## MoS₄W, freestanding sheet, uniaxially strained in-plane by +1.5%, normal to a shortest lattice vector
DFT (PBE) results
electron affinity: 4.23 eV

## rhombohedral AlGaInO₆Sc (R3), +1% [0001] uniaxial strain, lateral dimensions fixed
DFT (PBEsol) results
E(ε) − E(0): 0.774 meV/atom
tension-positive uniaxial stress: 2.843 GPa

## cubic BaO₃Ti, P = 4 GPa
r2SCAN meta-GGA results
lowest ω_opt(Γ) (< 0 if imaginary): -180.1 1/cm

## Ge2SbAsTe5 (P3m1)
r2SCAN+rVV10 results
calculated band gap: 0.16 eV